Calculated properties

Within DFT (LDA), rhombohedral Se8Sn3Te [R-3m] is found to have a density of states within about 0.4 eV of the Fermi level of 0.197 states/eV per atom. Within SG4, Sb_Sn (site 1 of 3) in orthorhombic La2Pd3Sn4Zn [C222] (1-in-12 replacement) is found to have a density of states within about 0.4 eV of the Fermi level of 0.445 states/eV per atom. Within DFT-r2SCAN, Br substituting for Te (7-fold site) in KNaPtTe2 [Cmc21] (1 in 12) is found to have a net spin moment of the cell of 1 μB and a largest spin moment on one atom of 0.215 μB. Within MS1, the (001) surface of low-temperature orthorhombic CNNa [Pmmn] (14.6 Å thick film) (remark: doubtful: it includes the strain energy of another functional's geometry) is found to have a surface energy of 0.47 J/m2. LaPdGaN [P4/nmm] was studied in DFT-r2SCAN, where its density of states within about 0.4 eV of the Fermi level equals 0.329 states/eV per atom. Se substituting for O (site 2 of 3) in Sr4Fe4O11 [Cmmm] (1 in 22) was studied in DFT-r2SCAN (remark: not the ground state), where its substitution energy equals 4.95 eV. Within SOGGA11, a neutral As vacancy (next to 6 Hf) in HfZrSbAs [P-3m1] (32-atom cell) is found to have a density of states within about 0.4 eV of the Fermi level of 0.487 states/eV per atom. The (010) surface of orthorhombic Cd3Se2Te [Imm2] (13.2 Å thick film) was studied in DFT (LDA) (remark: doubtful: it includes the strain energy of another functional's geometry), where its surface energy equals 0.48 J/m2.